* clean (100) surface of TiN, surface Ti atom (bonded to 5 N, and to Cl of the adsorbate; 0.1 Å below the adsorbate-free surface's top heavy atom; one of 5 alike) beside the adsorbed product of the step SiCl3* → SiCl2* + Cl* (earlier: Si2Cl6 dissociates at its bond to SiCl3; SiCl3 = trichlorosilyl), surface coverage 0.86 nm⁻²: RPBE ΔSCF on r2SCAN+rVV10 geometries (remark: its lab check passed, but had no case like this; the program warned about the relaxation's electronic state; the product may have lower forms) core-level Ti 2p3/2 binding-energy shift (relative to the substrate's own line) 0.13 eV